Calculated properties

rev-vdW-DF2 run on Ir(EtCp)(CO)2 adsorbed on Ir(111) precovered with 7.4 O per nm², supercell area of 1.61 nm² finished: shortest bond from adsorbate Ir to surface Ir = 2.56 Å, shortest C–Ir bond length between adsorbate and surface = 2.04 Å, d_max(C-C) within the adsorbate = 1.53 Å, longest Ir–C bond in the adsorbed species = 2.19 Å, longest C–O bond in the adsorbed species = 1.18 Å
HSE06 on r²SCAN geometries run on amorphous ternary oxide containing indium and gallium in a mole ratio of 1 to 1, Ga atom (with a share of the trapped electrons; neighbours O at 1.88, 1.90 and 1.95 Å; nearest metal In at 2.70 Å; 4.09 Å from the defect) at interstitial H (charge -1; as a hydroxyl; nearest metals Ga at 2.3 Å, Ga at 2.5 Å, In at 2.6 Å, Ga at 2.6 Å and In at 2.9 Å) (remark: such values missed their lab check; a learned potential made the glass; metals trap two of the electrons, and in HSE06 such forms are almost never as stable as charge +1; includes a lasting rearrangement of the glass) finished: ⁷¹Ga C_Q = -15.0 MHz, asymmetry parameter η of the electric field gradient tensor = 0.74
r²SCAN-D4/SMD//B3LYP-D4 with no outer waters run on aqueous conversion of [VO(C2H3O2)(H2O)4]⁺ (distorted octahedral, doublet, ligand bound by 1 carboxyl O) to [VO(C2H3O2)(H2O)3]⁺ (square pyramidal, doublet, ligand bound by 1 carboxyl O), balanced by liquid water; ligand, in any protonation state: acetate (remark: not checked against measurements) finished: standard Gibbs energy change (ΔG°, 25 °C) = 9.7 kJ/mol
rev-vdW-DF2 run on H2 on Ru(10-15) with 1.8 DMBD nm⁻² preadsorbed, 1.69 nm² cell, dmbd: 2,3-dimethylbutadiene (remark: this method missed its lab check on clean surfaces; an adsorbed state may be short-lived; it may split as it lands; the clean surface's cell may differ in width) finished: coverage-induced change in adsorption energy from the clean surface (positive if weaker) = 0.06 eV
HSE06 on r²SCAN geometries run on amorphous In-Ga-Zn oxide (In:Ga:Zn = 1:3:2), Ga atom (bonded to 4 O; 3.44 Å from the defect) at an O vacancy holding one H (charge +1; as H on metal; the missing O was bonded to 3 Ga; nearest metals Ga at 1.8 Å, Ga at 1.8 Å, Ga at 3.3 Å, Ga at 3.4 Å and Ga at 3.4 Å) (remark: such values missed their lab check; a learned potential made the glass) finished: ⁷¹Ga C_Q = 24.4 MHz
DFT-r2SCAN run on wurtzite GaN [P63mc], Ge on Ga's site next to interstitial N, net spin 1 μB at charge +1 and 0 μB at charge 0 (remark: such values missed their lab check) finished: relaxation energy in charge state +1, from the equilibrium geometry of charge state 0 = 0.74 eV, S (q = +1, from the q = 0 geometry) = 19, effective harmonic phonon energy of the q = +1 potential energy curve in the +1/0 configuration coordinate diagram = 34 meV, relaxation energy in charge state 0, from the equilibrium geometry of charge state +1 = 0.74 eV, S (q = 0, from the q = +1 geometry) = 20, effective harmonic phonon energy of the q = 0 potential energy curve in the +1/0 configuration coordinate diagram = 32 meV
harmonic transition-state theory on optB88-vdW//rev-vdW-DF2 run on the reaction SiH4* → SiH3* + H* on Mo(110) precovered with 2.3 acac per nm², 1.75 nm² cell, acac: acetylacetonate (remark: the same calculation in rev-vdW-DF2 missed its lab check on clean surfaces' barriers; an adsorbed state may be short-lived; it may split as it lands; the layer has a lower arrangement that the search missed; no saddle, as the path falls straight to the products) finished: log₁₀ of the forward rate constant kf (s⁻¹) at 200 °C = 12.5, log₁₀ of the forward rate constant kf (s⁻¹) at 300 °C = 12.6, log₁₀ of the forward rate constant kf (s⁻¹) at 400 °C = 12.7
RPBE on r²SCAN geometries run on cubic TiN (titanium nitride) [Fm-3m], solute Cr atoms, Δμi ≤ 0 and vacancy E_f ≥ 0 as the only bounds on the rich limits, no limits from other compounds (remark: not checked against measurements) finished: equilibrium activation energy for diffusion by the interstitial mechanism, relative to its most stable site (Ti-rich limit) = 6.21 eV, equilibrium activation energy for diffusion by the interstitial mechanism, relative to its most stable site (N-rich limit) = 7.98 eV
RPBE on r²SCAN geometries run on hexagonal NbSi2 (niobium silicide) [P6222], Li diffusion via vacancies, substituting for Si, as a complex with a vacant Si site (remark: not checked against measurements; activation energies built on it missed their lab check) finished: energy barrier for migration parallel to [001] = 0.74 eV, upper bound on the 3D migration barrier = 1.32 eV, highest saddle-point energy for solute jumps, relative to the most stable solute–vacancy pair = 0.19 eV
RPBE//rev-vdW-DF2 run on the reaction Pt(CH3)3(Cp)* → Pt(cyclo[CCHCHCHCH])(CH3)3* + H* on Si-terminated PtSi(011) (axes b < a < c) precovered with 2.5 H per nm², 1.58 nm² cell (remark: any barrier to entering the layer is left out) finished: transition-state energy relative to the gas-phase reactant = 1.06 eV
HSE06 on r²SCAN geometries run on amorphous 3:2:1 indium-gallium-zinc oxide, O atom (bonded to 2 In and 1 Ga; 2.88 Å from the defect) at an O vacancy holding one H (charge +1; as H on metal; the missing O was bonded to 1 In, 1 Ga and 2 Zn; nearest metals Ga at 1.9 Å, Zn at 2.3 Å, In at 2.5 Å, Zn at 2.6 Å and Ga at 3.2 Å) (remark: such values missed their lab check; a learned potential made the glass; includes a lasting rearrangement of the glass) finished: ¹⁷O QCC (C_Q) = 3.64 MHz
DFT-HSE06 run on monoclinic HfO2, Lu–Lu defect pair (Lu(Hf)–Lu(Hf)), μ_tot(q = -1) = 1 μB, μ_tot(q = -2) = 0 μB, q = -2 in a metastable atomic configuration (remark: one charge is never the lowest (negative U); the pair isn't bound at some charges) finished: (1-/2-) CTL above the VBM = 0.93 eV, (1-/2-) CTL below the CBM = 4.79 eV